DFT results

Compound  System  Method  Remark  Result
atomic F on the Si-terminated IrSi(011) surface  axes b < a < c, the most weakly bound atom of an adsorbed layer of 5.1 F atoms/nm² (4 per cell), with the others left on the surface, most stable site  rev-vdW-DF2  -  F height above the topmost atoms of the clean surface 1.75 angstrom; shortest F–Si distance 1.62 angstrom; distance from F to its nearest F neighbor in the adlayer 3.69 angstrom; Bader charge on F -0.82 e
transition state for inward diffusion of F at NiSi(111) with mixed Ni/Si termination  axes b < a < c, the most weakly bound atom of an adsorbed layer of 10.4 F atoms/nm² (8 per cell), with the others left on the surface, between its most stable site up to 2.15 Å deep and that 2.15 to 4.3 Å deep  rev-vdW-DF2  the saddle leads to a state with a displaced host atom  F height above the topmost atoms of the clean surface -2.20 angstrom; distance from F to its nearest F neighbor in the adlayer 4.11 angstrom; Bader charge on F -0.90 e
atomic fluorine on Ru(0001)  least tightly bound of 3 adsorbed F per cell (5.2 per nm²), on its energetically most favorable site, with the others kept on the surface  rev-vdW-DF2  -  F height above the topmost atoms of the clean surface 1.66 angstrom; shortest F–Ru distance 2.27 angstrom; distance from F to its nearest F neighbor in the adlayer 4.69 angstrom; Bader charge on F -0.64 e
transition state for diffusion of F into the Al-terminated γ-TiAl(110) surface  indices of the four-atom cell, the most weakly bound atom of an adsorbed layer of 10.2 F atoms/nm² (7 per cell), with the others left on the surface, between its most stable site up to 2.15 Å deep and that 2.15 to 5 Å deep  rev-vdW-DF2  a whole plane shifted sideways, so it may depend on the slab's size  F height above the topmost atoms of the clean surface -1.87 angstrom; shortest F–Al distance 1.83 angstrom; shortest F–Ti distance 2.00 angstrom; distance from F to its nearest F neighbor in the adlayer 3.58 angstrom; Bader charge on F -0.99 e
F adatom on the Sc-terminated ScSi(010) surface  axes c < a < b, the most weakly bound atom of an adsorbed layer of 10.3 F atoms/nm² (6 per cell), with the others left on the surface, most stable site  rev-vdW-DF2  -  F height above the topmost atoms of the clean surface 1.80 angstrom; shortest F–Sc distance 2.11 angstrom; distance from F to its nearest F neighbor in the adlayer 2.78 angstrom; Bader charge on F -0.77 e
F in a subsurface interstitial site of stepped Rh(211)  adsorbate density 5.6 F nm⁻² (4/cell), lowest-energy position of the weakest-bound atom for depths from 2.15 to 4.3 Å, remaining adsorbates on the surface  rev-vdW-DF2  -  F height above the topmost atoms of the clean surface -3.46 angstrom; shortest F–Rh distance 2.00 angstrom; distance from F to its nearest F neighbor in the adlayer 5.13 angstrom; Bader charge on F -0.63 e
the transition state for diffusion of F into the Si/Ti-terminated TiSi(210) surface  axes b < c < a, the most weakly bound atom of an adsorbed layer of 5.1 F atoms/nm² (5 per cell), with the others left on the surface, between its most stable site up to 2.15 Å deep and that 2.15 to 4.3 Å deep  rev-vdW-DF2  -  F height above the topmost atoms of the clean surface -2.15 angstrom; shortest F–Ti distance 1.97 angstrom; shortest F–Si distance 2.16 angstrom; distance from F to its nearest F neighbor in the adlayer 5.02 angstrom; Bader charge on F -0.89 e
transition state for F diffusion into the Si-terminated tetragonal MoSi2(112) surface  F loading 4.8 atoms/nm² (4 per cell), one atom—the most weakly bound—between its preferred sites ≤ 2.15 Å and 2.15–4.3 Å deep, rest of the layer on the surface  rev-vdW-DF2  -  F height above the topmost atoms of the clean surface -2.31 angstrom; shortest F–Si distance 2.00 angstrom; shortest F–Mo distance 2.05 angstrom; Bader charge on F -0.90 e